Compound; Symmetry; Functional; Bulk modulus [GPa]
skippenite (Bi2TeSe2); -; r²SCAN+rVV10; 33
SnCuLu; P6_3mc; r2SCAN; 89
Ga3Pd4La2; Cmce; r2SCAN; 102
Mg2BN2Br; C2/c; r2SCAN; 75
Ga4Fe5Mn; Pmmm; r2SCAN; 132
ZrPdSi; Pnma; r2SCAN; 172
Fe7Si4O16; P-1; r²SCAN+U; 126
ScLaSb; I4/mmm; PBEsol; 67
Rb3NaPb4; Cmcm; r2SCAN; 12
Ni5Co3; P2/m; r2SCAN; 220
PdIrB; Fdd2; r2SCAN; 249
InAgRb; P2_1/m; r2SCAN; 16
WZrN2; Pnma; r2SCAN; 302
BeHfTe; Cmcm; r²SCAN+rVV10; 53
In4Sc2O9; P-3c1; r²SCAN+U; 181
ZnAu3Ba2; Pmm2; r2SCAN; 47